At the r2SCAN+rVV10 level, NiCp2 adsorbed on Si(100)-(2×1), with one Cl on each dimer atom (associative (non-dissociative) adsorption at 0.85 nm⁻²) (remark: not checked against measurements; the gap nearly closes, so it's sensitive to the cell and method) shows an Ead (negative values indicate attraction to the surface) of -0.56 eV.

According to r2SCAN+rVV10//rev-vdW-DF2, *Al(CH3)ClF → *AlClF + *CH3 on the Al-terminated (100) facet of RuAl (remark: this method puts whole depositions too far uphill) has a reaction energy for separately adsorbed reactants and products of 1.14 eV.

According to ωB97M-V/SMD//B3LYP-D4 with no outer waters, [Zn(H2O)6]²⁺ + NH3 ⇌ [Zn(NH3)(H2O)5]²⁺ + H2O in water (remark: this method missed its lab check; the method's mean absolute error on like measurements is 8.1 log units) has a base-10 logarithm of the binding constant K at 25 °C of 5.3 and a standard reaction Gibbs energy at 25 °C of -30.2 kJ mol⁻¹.

At the HSE06 on r2SCAN geometries level, an In atom (bonded to 5 O and 1 H; to 5 O without the defect; 2.23 Å from the defect) at interstitial H (charge -1; as H on metal; nearest metals In at 1.8 Å, In at 2.2 Å, In at 2.8 Å, In at 3.4 Å and In at 3.5 Å) in amorphous In2O3 (remark: such values missed their lab check, which had only other elements; a learned potential made the glass; usually not the lowest form at this charge; the sign means little, as η is near 1) shows a ¹¹⁵In nuclear quadrupole coupling constant (C_Q) of -173 MHz.

According to binary-encounter-Bethe (BEB) theory on Hartree-Fock orbitals with an ωB97M-V threshold, gaseous MoCp2(OH)2 (name: bis(cyclopentadienyl)dihydroxomolybdenum) (remark: not checked against measurements; Hartree-Fock's electronic state may differ from DFT's) has a total electron-impact ionization cross section at 8 eV of 0.366 Å², a total electron-impact ionization cross section at 10 eV of 1.18 Å², a total electron-impact ionization cross section at 12 eV of 2.61 Å², a total electron-impact ionization cross section at 15 eV of 5.35 Å², a total electron-impact ionization cross section at 20 eV of 11.2 Å² and a total electron-impact ionization cross section at 30 eV of 20.3 Å².

According to HSE06 on r2SCAN geometries, an In atom (bonded to 6 O at 2.11 to 2.44 Å) in amorphous In-Ga-O with In:Ga = 2:1 (pristine structure from quench run 2) (remark: such values missed their lab check, which had only other elements; a learned potential made the glass) has a ¹¹⁵In nuclear quadrupole coupling constant (C_Q) of -245 MHz.

According to rev-vdW-DF2 + harmonic transition-state theory, near-surface diffusion of C deeper into Al/Co-terminated CoAl(110) (1.5 C atoms/nm², from the lowest-energy site within 2.15 Å below the surface to the lowest-energy site at a depth of 2.15–4.3 Å) (remark: not checked against measurements) has a base-10 logarithm of the rate constant in s⁻¹ at 200 °C of -11.8, a base-10 logarithm of the rate constant in s⁻¹ at 300 °C of -7.5 and a base-10 logarithm of the rate constant in s⁻¹ at 400 °C of -4.4.

At the HSE06-D3(BJ)//r2SCAN+rVV10 with a ωB97M-V cluster correction level, the etch step (*O)3SiF + HF(g) + iPrOH(g) → (*O)2SiF2 + *OH + CH3(CH(CH3)(OH))(g) (HF breaking the Si-O back bond, with iPrOH as the proton's relay) on (101)-oriented α-cristobalite SiO2 with 4.9 single surface silanol groups per square nanometer (1.63 nm² slab model) (remark: not checked against measurements; a better way to the gas may need less) shows an E_des of the gaseous product of 0.73 eV.

According to rev-vdW-DF2, (CH3)3CNH* + O* → (CH3)3CN* + OH* on Mo(110) (remark: not checked against measurements) has a reaction energy for separately adsorbed reactants and products of 0.00 eV.

According to r2SCAN+rVV10, the reaction Si-CH3 + HCl → Si-Cl + CH4 of one molecule with one Si-CH3 bond in porous organosilicate glass (SiCOH) with a CH3:Si ratio of 2:3 (Si27C18O45H54 model) (after reaction at a single typical site (originally: bond length 1.84 Å, attacked Si with 3 O and 1 C neighbors, departing C with 3 H and 1 Si at 111°, 111° and 112° to the bond)) (remark: the glass is a bond-switching model) has a Bader effective charge of the Si being attacked of 3.21 e and a net atomic charge of the molecule's Cl from Bader analysis of -0.78 e.

At the scalar-relativistic ωB97M-V level, an isolated pair of neutral Be and La atoms (lowest electronic state found, relative to the separate atoms) (remark: not checked against measurements) shows a potential energy of interaction with the atoms 0.9 Å apart of 78.18 eV, a potential energy of interaction with the atoms 1 Å apart of 52.87 eV, a potential energy of interaction with the atoms 1.1 Å apart of 35.50 eV, a potential energy of interaction with the atoms 1.2 Å apart of 23.57 eV, a potential energy of interaction with the atoms 1.3 Å apart of 15.56 eV and a potential energy of interaction with the atoms 1.4 Å apart of 10.33 eV.

At the transition-state theory on r2SCAN+rVV10 (no better than guessing on published processes) level, the initial uptake of tetrakis(tert-butoxo)hafnium after the inhibitor 3-hexyne (100 Pa; a layer with a one-molecule gap in each cell wherever it stays) on bare Cu(111) versus amorphous Si3N4 with 4.3 NH2 and 4.3 NH per nm² (precursor at 10 Pa) (remark: this method missed its lab check on sticking probabilities; first steps on ideal surfaces, not a film's selectivity; one patch of a glass that a learned potential made; the slab has a lower form; this approach missed its lab check on selectivity; uptake on Cu(111) is rough) shows a base-10 logarithm of the uptake rate on Cu(111) relative to Si3N4 at 250 °C of -13.8 and a base-10 logarithm of the uptake rate on Cu(111) relative to Si3N4 at 350 °C of -11.3.

At the CCSD(T)//PBE0-D3(BJ) level, the gas-phase reaction SiH3(CH2Ph) → SiH2 + toluene shows a 298 K reaction enthalpy of 224.6 kJ mol⁻¹.

At the DD-PBE0 on HSE06 geometries level, Zn on Ga's site next to interstitial H in InGaZnO4 (space group P2/m) (Ga and Zn ordered in rows, charge +1, spin 1/2, about C1 symmetry, nucleus: O with 1 Ga at 1.94 Å and 2 Zn at 2.05 to 2.06 Å, with the most spin) shows a ¹⁷O isotropic hyperfine coupling constant of -50.9 MHz, an axial component of the ¹⁷O hyperfine tensor, (A∥ − A_iso)/2 of -115 MHz, a ¹⁷O nuclear quadrupole coupling e²Qq/h of -11.5 MHz and a spin-up minus spin-down electron count in the atom's Voronoi cell of 0.746 electrons.

According to PBEsol on r2SCAN+rVV10 geometries, a free-standing (111) slab of polar orthorhombic (Pca21) ZrO2 with 5 cation layers (polar axis: c, adsorbate: O as peroxide, atoms added per face per cell: 1, cell area: 46 Å²) (remark: not checked against measurements; includes the effect of the field from its faces' net charge; it may have no barrier to the lower form; only metastable) has a surface excess energy per unit area relative to the parent crystal and gaseous O2 at 0 K, averaged over both sides of 1.369 J/m2, a ΔE vs. bulk m-phase (P21/c) and free O2 at 0 K of 443.3 meV per cation and an E_ads per O bound as peroxide (vs. bare film + O2, negative if favorable) of 0.223 eV.

At the DFT-PBEsol level, a-WC (melt-quench model) (remark: some light atoms bonded to each other; a learned potential made the glass) shows a N(EF) of 0.38 states/(eV atom) and an energy above the P-6m2 crystal of 0.650 eV/atom.

At the r2SCAN+rVV10 level, monoclinic ZrO2, space group P21/c, doped with antimony (12.5% of cation sites) and containing 3.12% compensating oxygen vacancies (fully relaxed, single Zr28Sb4O62 SQS) shows a direction-averaged clamped-strain static permittivity of 22.6, a lowest principal low-frequency permittivity at constant strain, electronic plus ionic of 18.5, an intermediate principal static dielectric constant (strain-clamped) of 23.0 and a largest principal static dielectric constant at fixed strain of 26.3.

At the RPBE//rev-vdW-DF2 level, the reaction Ru(Me-amd)2(CO)* → Ru(Me-amd)(CO)* + Me-amd* on Ru(10-15) (Me-amd: N,N'-dimethylacetamidinate) (remark: this method puts whole depositions too far uphill) shows a reaction energy for separately adsorbed reactants and products of -1.09 eV.

At the CCSD(T)//PBE0-D3(BJ) level, the gas-phase reaction BaF2 → BaF + F (remark: not checked against measurements) shows a BDE at 298 K of 574.3 kJ mol⁻¹.

According to BEEF-vdW on rescaled rev-vdW-DF2 geometries, the Si-terminated CoSi2(111) slab with Rh substituted at one Si site 4.5 Å below the surface (remark: the same calculation in rev-vdW-DF2 missed its lab check on pure metals; the thin clean slab is slightly more stable with its upper planes slid) has an energy to replace one silicon atom with rhodium using the elemental solids as reservoirs of 0.27 eV and an energy of segregation from the corresponding site 6.1 Å deep to this site (negative if favorable) of -0.02 eV.

According to LAK on r2SCAN geometries, an O atom (bonded to 3 In and 1 Zn; 3.95 Å from the defect) at an O vacancy holding two H (charge +2; as one H on metal and a hydroxyl; the missing O was bonded to 2 In and 2 Zn; nearest metals In at 2.2 Å, In at 2.6 Å, Zn at 2.7 Å, Zn at 3.0 Å and In at 3.8 Å) in amorphous 2:1:2 indium-gallium-zinc oxide (remark: such values missed their lab check; a learned potential made the glass; the structure isn't a minimum in HSE06) has a ¹⁷O quadrupole coupling constant (C_Q) of -1.33 MHz.

At the rev-vdW-DF2//r2SCAN+rVV10 level, the etch step *AlBr + *Br → AlBr2(g) (the Al is an adatom, and takes Br from the terrace) on NiAl(110) with 1.1 Br per square nanometre adsorbed on its terrace (A = 0.92 nm² per surface cell) (remark: not checked against measurements; a higher saddle may lie on the way; the open-shell product is less sure) shows an overall energy barrier, desorption included (largest energy rise from any state to any later state) of 2.95 eV.

According to CCSD(T)//PBE0-D3(BJ), the gas-phase reaction Zr(tBu)Cl3 → ZrHCl3 + Me2C=CH2 (remark: not checked against measurements) has a Δ‡H at 298 K (one step) of 121.7 kJ mol⁻¹.

According to PBEsol at r2SCAN's lattice, B on Si's site next to a vacancy of N in β-Si3N4 (space group P63/m) (charge +2, Cs symmetry, local vibrational mode: the only one, mainly a stretch of N-B) (remark: may lie within the host's longitudinal optical band) has a harmonic frequency of 1178 cm-1.

According to RPBE//rev-vdW-DF2, H adatom on the Ir(211) surface with an initial H areal density of 5.5 nm⁻² (lateral cell area: 1.82 nm²) (remark: the same calculation in rev-vdW-DF2 missed its lab check on clean surfaces; the clean surface's cell may differ in width) has an adsorption energy relative to that on the clean surface (positive = destabilized) of 0.36 eV.

According to DFT-HSE06, an intact O2 molecule in the interstitial space of amorphous In–Ga–Zn oxide (In/Ga/Zn = 5/1/3) (at a site beside a void where it rests at charge -1 as a superoxide ion, with O bonded to In at 2.46 Å, and O bonded to Zn at 2.09 Å, Zn at 2.16 Å) (remark: a learned potential made the glass; not checked against measurements, and a related check on crystals missed; one site in one model) has a (1−/2−) double acceptor level below the conduction band of 0.20 eV.

According to DFT-HSE06, P on O's site in monoclinic HfO2 (space group P21/c) (charge +2, spin 1/2, on the O site with 3 Hf at a mean 2.08 Å, about C1 symmetry, nucleus: O with 4 Hf at 2.04 to 2.27 Å, 2.55 Å from the atom with the most spin) (remark: this charge is never the stable one) has a ¹⁷O isotropic hyperfine coupling constant of -12.6 MHz, an axial component of the ¹⁷O hyperfine tensor, (A∥ − A_iso)/2 of -3.53 MHz, a ¹⁷O nuclear quadrupole coupling e²Qq/h of -1.37 MHz, an EFG asymmetry (Vxx − Vyy)/Vzz of 0.68, a spin-up minus spin-down electron count in the atom's Voronoi cell of 0.024 electrons and a s-orbital spin population in the atom's PAW sphere of 0.002 electrons.

According to CCSD(T)//PBE0-D3(BJ), the gas-phase reaction Co(CO)4 → Co(CO)3 + CO has a BDE at 298 K of 140.6 kJ mol⁻¹.

At the DFT-PBEsol level, a random distribution of interstitial oxygen in AlRh (space group Pm-3m) (2.8 defects per 100 lattice sites) shows a typical nearest-neighbour O–O separation of 4.44 Å, a typical nearest-neighbor distance from O to Al of 1.78 Å, a typical nearest-neighbor distance from O to Rh of 2.06 Å, a typical nearest-neighbour Al–Al separation of 2.94 Å, a typical nearest-neighbor distance from Al to Rh of 2.52 Å and a typical nearest-neighbour Rh–Rh separation of 2.95 Å.

According to RPBE on r2SCAN geometries, Cu substituting for C (Cu_C) in AlCV2 (space group P63/mmc) (remark: not checked against measurements) has a Cu impurity formation energy, referenced to bulk Cu and diamond of 5.68 eV.

At the rev-vdW-DF2 level, C2H2 on Al/Ir-terminated IrAl(110) shows a minimum adsorbate–surface C–Ir distance of 2.10 Å, a minimum adsorbate–surface C–Al distance of 2.27 Å, a d(C–H) in the adsorbate of 1.10 Å and a d(C–C) in the adsorbate of 1.40 Å.

At the DFT-PBEsol level, the band of the O-H stretch of OH bonded to Zn (4 modes per cell) on hydroxylated wurtzite ZnO(10-10) slab bearing 3.0 terminal OH groups, 3.0 bridging OH groups and 3.0 H2O molecules per square nanometer (A_cell = 1.3 nm²) shows a mean bond distance of the stretching bonds of 0.972 Å.